When tetragonal AlGa₄CuTe₈ in No. 111 is calculated with r2SCAN+rVV10 and r2SCAN, the Fröhlich polaron constant α of conduction electrons is 0.265, the binding energy of the electron polaron is 6.5 meV, the effective mass of the electron polaron is 0.34 mₑ and the effective longitudinal optical phonon frequency is 25 meV.